First-principles data

monoclinic Er3NdS6 [P2_1/m] / r2SCAN / first-neighbor distance r(Er–S): 2.63 Å / first-neighbor distance r(Nd–S): 2.89 Å